DFT results

Formula  Space group  System  Theory  Heat of formation [eV/atom]  measured
Sc2RuPt  Fm-3m  -  r²SCAN  -1.02  -
Cs2CuGaAs2  P42/m  -  r2SCAN+rVV10  -0.48  -
tetragonal BaSc2IrGe  P4/nmm  -  r²SCAN  -0.86  -
YBi2O4Cl  P4/mmm  -  r2SCAN+rVV10  -2.31  -
triclinic BiMn3(IO3)(SeO3)7  P1  -  HSE  -0.91  -
NaCo12Ni8InGaB6  F-43m  -  r²SCAN  -0.12  -
cubic Li2AuSn  F-43m  -  r²SCAN  -0.55  -
cubic Lu3Bi5O12  I-43m  -  r²SCAN  -2.24  -
trigonal Ca9Y2O12  P-3m1  -  HSE  -3.12  -
orthorhombic Ag3SBr  Cmcm  -  r2SCANh  -0.28  -
tetragonal NaTa7Nb2C9  P4/mmm  -  r²SCAN  -0.58  -
Ca4N2Cl  R-3m  -  r2SCAN+rVV10  -1.48  -
Cu16Zn8Sn7GeTe7Se24S  Cm  -  HSEsol  -0.47  -
K2PtAs2  Cmcm  -  r2SCAN+rVV10  -0.60  -
monoclinic CsScTe2  C2/c  -  r²SCAN  -1.39  -
orthorhombic CaYGe3  Pmmn  -  r²SCAN  -0.67  -
rhombohedral RbRhS2  R-3m  -  r2SCAN+rVV10  -0.93  -
trigonal ScGeAsO6  P312  -  r2SCAN+rVV10  -2.31  -
monoclinic Li2GeSe3  P2_1/c  -  r2SCAN+rVV10  -0.86  -
L12 Pd3Au  -  -  r²SCAN  -0.06  -
trigonal Zn13VO14  P3  -  r²SCAN  -1.66  -
CuZn14Ga3Al6TaV7N32  P1  -  r²SCAN  -0.79  -
CaBeSi2P4  Pc  -  HSE  -0.45  -
cubic Pd15Te4  I-43d  -  r²SCAN  -0.19  -
MgRhIn  F-43m  -  GGA-PBEsol  -0.28  -
K3MoO5  P4/nmm  -  r2SCAN+U  -1.91  -
tetragonal Hf3Se2  I4/mmm  no spin  r2SCAN+rVV10  -1.08  -
CaAs  P-62m  -  r²SCAN  -1.29  -
tetragonal TiRu4AlGe2  I4/mmm  -  r²SCAN  -0.61  -
cubic Sr3LaO4  Pm-3m  -  r2SCAN+rVV10  -3.02  -
tetragonal PtS  -  -  r2SCANh  -0.62  formation enthalpy = -19.86 kcal/mol (298 K)
Cs2TlInBr6  P21/c  -  r2SCAN+rVV10  -1.45  -